Simulation summary

Q: What does rev-vdW-DF2 give for CH$_{2}$/Mo(321)?
A: The q$_{Bader}$(ads) is -0.80 e, the work function change upon adsorption at one adsorbate per 1.11 nm² is -0.09 eV and the largest harmonic frequency of the adsorbed species is 2937 cm^-1.